First-principles data

r²SCAN run on InGaZnO₄ in the amorphous phase, Ga atom (bonded to 4 O; 2.99 Å from the defect) at an O vacancy holding one H (charge +1; as H on metal; the missing O was bonded to 3 In and 1 Zn; nearest metals Zn at 2.1 Å, In at 2.1 Å, In at 2.6 Å, In at 2.8 Å and Ga at 3.0 Å) (remark: such values missed their lab check; a learned potential made the glass; the structure isn't a minimum in HSE06) finished: quadrupole coupling C_Q of ⁷¹Ga = -15.9 MHz, field-gradient asymmetry η = 0.25
r²SCAN run on amorphous In-Ga-Zn oxide (In:Ga:Zn = 2:1:1), Ga atom (bonded to 5 O; 3.73 Å from the defect) at interstitial H (charge -1; as H on metal; nearest metals Zn at 1.6 Å, In at 2.0 Å, In at 2.4 Å, Zn at 2.8 Å and Ga at 3.7 Å) (remark: such values missed their lab check; a learned potential made the glass; usually not the lowest form at this charge; includes a lasting rearrangement of the glass) finished: quadrupole coupling C_Q of ⁷¹Ga = 10.8 MHz, field-gradient asymmetry η = 0.18
r2SCAN with semicore states run on Ga₂O₃ in the amorphous phase, Ga atom (bonded to 4 O at 1.83 to 1.90 Å), pristine, quenched model 4 (remark: such values missed their lab check; a learned potential made the glass) finished: quadrupole coupling C_Q of ⁷¹Ga = 15.0 MHz
LAK on r2SCAN geometries run on indium gallium oxide (amorphous, 2 In per 1 Ga), Ga atom (bonded to 6 O; 3.44 Å from the defect) at an O vacancy (charge +2; the missing O was bonded to 2 In and 2 Ga; nearest metals Ga at 2.2 Å, In at 2.6 Å, In at 2.7 Å, Ga at 2.7 Å and Ga at 3.4 Å) (remark: such values missed their lab check; a learned potential made the glass) finished: quadrupole coupling C_Q of ⁷¹Ga = 18.8 MHz
LAK on r2SCAN geometries run on amorphous mixed oxide of indium, gallium and zinc in the atomic proportions 1:3:2, Ga atom (bonded to 4 O at 1.85 to 1.90 Å), pristine, quenched model 4 (remark: such values missed their lab check; a learned potential made the glass) finished: quadrupole coupling C_Q of ⁷¹Ga = -9.0 MHz
r²SCAN run on amorphous Ga-Zn oxide (Ga:Zn = 1:1), Ga atom (bonded to 4 O at 1.77 to 1.90 Å), defect-free, quenched sample 2 (remark: such values missed their lab check; a learned potential made the glass) finished: quadrupole coupling C_Q of ⁷¹Ga = -16.7 MHz, field-gradient asymmetry η = 0.32
r2SCAN with semicore states run on amorphous In-Ga oxide (In:Ga = 1:1), Ga atom (bonded to 4 O at 1.84 to 1.89 Å), defect-free, quenched sample 3 (remark: such values missed their lab check; a learned potential made the glass) finished: quadrupole coupling C_Q of ⁷¹Ga = 14.6 MHz
HSE06 on r2SCAN geometries run on amorphous mixed oxide of indium, gallium and zinc in the atomic proportions 2:2:1, Ga atom (bonded to 4 O at 1.84 to 1.89 Å) (the lower in coupling of 2 such), pristine, quenched model 4 (remark: such values missed their lab check; a learned potential made the glass; the sign means little, as η is near 1) finished: quadrupole coupling C_Q of ⁷¹Ga = -17.9 MHz